Calculated properties

| formula | symmetry | case | method | remark | γ_surf [J/m^2] |
|---|---|---|---|---|---|
| MnAl₂Si | No. 194 | (101̄1) slab | DFT-r2SCAN | - | 1.54 |
| hexagonal dicobalt germanide | - | (112̄0) slab | DFT-r2SCAN | perhaps lowered by a distortion | 1.41 |
| YBiW₂N₆ | No. 146 | (21̄1̄3) slab | DFT-r2SCAN | - | 1.23 |
| double perovskite calcium orthotellurate | - | (111̄) slab | DFT-r2SCAN | - | 1.33 |
| Hf₃Ge | No. 86 | (121) slab | DFT-r2SCAN | - | 2.11 |
| RbYGeO₄ | No. 62 | (010) slab | r2SCAN+rVV10 | may be polar | 0.91 |
| Eu4ZrN4 | C2/m | (101) surface | DFT-r2SCAN | - | 0.76 |
| Mg₂Ni₂Ta₂O₉ | No. 158 | (101̄0) slab | r2SCAN+U | - | 1.29 |
| Fe₃Co₄Al | No. 229 | (110) slab | DFT-r2SCAN | - | 2.64 |
| LiCu₁₅InB₁₅S₃₂ | No. 1 | (011̄) slab | DFT-r2SCAN | may be polar | 0.35 |
| SrZnSi | P63/mmc | (10-12) surface | DFT-r2SCAN | - | 0.93 |
| LaNi₂Zn₃ | No. 191 | (112̄0) slab, spin polarisation off | DFT-r2SCAN | - | 1.28 |
| Sc₅Hf₂Ta₃Os₁₀ | No. 166 | (101̄1) slab | DFT-r2SCAN | - | 3.08 |
| LiCa₂ZnAsTe₂ | No. 160 | (112̄0) slab | DFT-r2SCAN | - | 0.57 |
| Fe₆CoPd | No. 123 | (102) slab | DFT-r2SCAN | - | 2.37 |
| Cs₂PtAu₂ | No. 64 | (041) slab | r2SCAN+rVV10 | - | 0.43 |
| CsRbCuAs | No. 31 | (201) slab | DFT-r2SCAN | may be polar | 0.28 |
| realgar (tetraarsenic tetrasulfide) | - | (210) slab | r2SCAN+rVV10 | - | 0.19 |
| KCdAlP2 | P2/m | (001) surface | DFT-r2SCAN | - | 0.49 |
| Cu₁₆Ta₃Nb₁₂WO₄₈ | No. 5 | (111) slab | DFT-r2SCAN | - | 0.85 |
| CuMg₄O₅ | No. 12 | (113) slab | r2SCAN+U | - | 1.13 |
| Ta₃Ru₈Al₅ | No. 123 | (113) slab | DFT-r2SCAN | - | 2.90 |
| PbHfO₄ | No. 65 | (010) slab | r2SCAN+rVV10 | - | 1.12 |
| Li₂Hf₆Os₅Cu₂Sb₆ | No. 5 | (102̄) slab | DFT-r2SCAN | - | 1.55 |
| Ca₅YGe₃ | No. 44 | (031) slab | DFT-r2SCAN | - | 0.62 |
| BiFeO3 | P4mm | (212) surface | r2SCAN+U+rVV10 | may be polar | 1.12 |
| KNdS₂ | No. 166 | (101̄4) slab | r2SCAN+rVV10 | - | 0.53 |
| Sr5NiPd2Zn2 | Cmcm | (041) surface, no spin | DFT-r2SCAN | - | 0.45 |
| trinickel boride (Ni₃B) | No. 62 | (121) slab, spin polarisation off | DFT-r2SCAN | - | 2.62 |
| Nb5S2 | I4/mmm | (001) surface | r2SCAN+rVV10 | - | 0.36 |
| NiPd₅ | No. 123 | (102) slab | DFT-r2SCAN | - | 1.68 |
| BaYGe | Pnma | (001) surface | DFT-r2SCAN | - | 0.58 |